Q: What does r2SCAN+SOC give for La substituting for Ca in Ba2CaMg3 in P4/mmm (1 in 4)?
A: The energy of substitution is -0.1 eV.

Task: estimate the EAM (force field) result for MoPd₅ (101̄0) in P6̄2m (12.4 Å thin film).
Answer: γ_surf 1.6 J m⁻²

Task: estimate the DFT-HSE06 result for a neutral In vacancy in AgInSn in P2/m (24-atom cell, from the pure elements) (remark: doubtful: it includes the strain energy of another functional's geometry).
Answer: formation energy E_f 0.7 eV

Task: estimate the vdW-DF result for La₂Ir (101̄0) in P3̄m1 (10.9 Å thin film).
Answer: work function Φ 1.8 eV

Q: What does r2SCAN+rVV10 give for an iron atom occupying a tin lattice site in ilmenite-type ZnSnO₃ in R3̄ (substitution level 1/8)?
A: The net spin magnetic moment per cell is 4 μB and the highest spin magnetic moment among all atomic sites is 3.408 μB.

Q: What does DFT-PBEsol give for neutral fluorine in an interstitial position in CdZn₅SeTe₅ in P3m1 (36-atom cell, chemical potentials of the pure elements)?
A: The formation energy E_f is -1.9 eV.

Q: What does DFT-r2SCAN give for IrRh₃ in Pmmm?
A: The cell length a is 2.693 angstrom, the b-axis length is 3.812 angstrom and the length of lattice vector c is 5.388 angstrom.

Q: What does DFT-r2SCAN give for a neutral copper vacancy defect in CaCu₄In in F4̄3m (24-atom cell, chemical potentials of the pure elements)?
A: The formation energy E_f is 1.0 eV.

Task: estimate the WC result for Ca₃Pt₄Ga₂ (010) in C2/m (8.5 Å thin film) (remark: doubtful: it includes the strain energy of another functional's geometry).
Answer: γ_surf 1.3 J m⁻²

Task: estimate the DFT-HSE06 result for VPd₂Cu in P4/mmm.
Answer: DOS within ~0.2 eV of E_F 0.624 states/eV per atom

Task: estimate the DFT-r2SCAN result for a neutral palladium vacancy defect (next to 4 La and 8 Pd) in LaZrPd₆ in P4/mmm (32-site supercell).
Answer: average outward relaxation of the first-neighbor shell around the defect -0.016 angstrom and largest displacement of a host atom 0.078 angstrom

Task: estimate the r2SCAN+D3(BJ) result for a gold atom occupying a molybdenum lattice site in ZnMoO₄ in P2/c (substitution level 1/4).
Answer: energy of substitution 10.6 eV

Task: estimate the DFT-HSE06 result for Pt₃RhAl₄ in Im3̄m.
Answer: calculated electronic band gap 0.0 eV

Q: What does SevenNet-0 (machine-learned potential) give for the (010) surface of La2YScO6 in P21/c (11.8 Å film)?
A: The γ_surf is 0.9 J m⁻².

Task: estimate the HISS result for Sc₂V₂O₇ (010) in C2/m (8.9 Å thin film).
Answer: VBM depth below vacuum 5.7 eV

Task: estimate the DFT-HSE06 result for HfAuIn (001) in Cmcm (5.1 Å thin film).
Answer: work function Φ 3.9 eV

Task: estimate the DFT-r2SCAN result for Sb substituting for S (site 3 of 6) in Hg2Zn2S3Te in Pm (1 in 12).
Answer: cell length a 7.230 angstrom, b-axis length 4.019 angstrom, length of lattice vector c 13.77 angstrom, average distance from the dopant site to its 4 nearest neighbors 2.652 angstrom and relative change in volume per atom 0.800 %

Q: What does DFT-PBEsol give for the (11-20) surface of TiNiAl2 in P3m1 (8.4 Å film)?
A: The γ_surf is 1.5 J m⁻².

Task: estimate the DFT-PBEsol result for V₂IrTe₆ (010) in C2/m (4.0 Å thin film).
Answer: calculated electronic band gap 0.0 eV

Q: What does DFT-HSE06 give for a (010)-oriented film of TiNb₃Ga₂ (about 13 Å thick, orientation given in the ordered crystal's axes, with indium in place of the outermost gallium)?
A: The calculated electronic band gap is 0.0 eV.

Task: estimate the DFT (LDA) result for Mg₃Au₂In in P4/mmm.
Answer: calculated electronic band gap 0.0 eV

Q: What does PBEsol+U give for a technetium atom occupying a manganese lattice site in a sheet of Mn₂NiO₈ (substitution level 1/6)?
A: The E_vac − E_CBM is 6.5 eV.

Q: What does DFT (LDA) give for WNi9Sn2 in P4/mmm?
A: The DOS within ~0.4 eV of E_F is 0.782 states/eV per atom.

Q: What does rVV10 give for a sheet of Ti2VSn2S10 in C2/m (1 layer)?
A: The cleavage energy is 0.4 J m⁻².